Task: estimate the BEEF-vdW result for Pd4Pt2Fe4CrMn in P-1 (remark: doubtful: it includes the strain energy of another functional's geometry).
Answer: enthalpy of mixing ΔH_mix from the C2/m end members MnFe2PtPd2 and CrFe2PtPd2 2.687 meV atom⁻¹